{"formula": "gaseous RuCl3Br", "case": "name: bromotrichlororuthenium", "xc": "PBE0-D3(BJ)//ωB97X-D3(BJ)", "remark": "not checked against measurements; a ground state's spin is unsure", "vertical ionization potential [eV]": 9.35, "adiabatic ionization energy (AIE) [eV]": 9.30, "EA_vert [eV]": 2.94, "EA_adiab [eV]": 4.06}
{"formula": "gaseous AlMe(OMe)2", "case": "name: dimethoxo(methyl)aluminium", "xc": "ωB97M-V//ωB97X-D3(BJ)", "remark": "not checked against measurements", "vertical ionization potential [eV]": 10.14, "adiabatic ionization energy (AIE) [eV]": 9.48}
{"formula": "gaseous HfMeCl2", "case": "name: dichloro(methyl)hafnium", "xc": "B2GP-PLYP-D3(BJ)//ωB97X-D3(BJ)", "remark": "not checked against measurements", "vertical ionization potential [eV]": 7.64, "adiabatic ionization energy (AIE) [eV]": 7.24, "EA_vert [eV]": 1.03, "EA_adiab [eV]": 1.06, "anion vertical electron detachment energy (VEDE) [eV]": 1.14}
{"formula": "gaseous CoCp(N2)", "case": "name: (cyclopentadienyl)(dinitrogen)cobalt", "xc": "ωB97M-V//ωB97X-D3(BJ)", "vertical ionization potential [eV]": 6.95}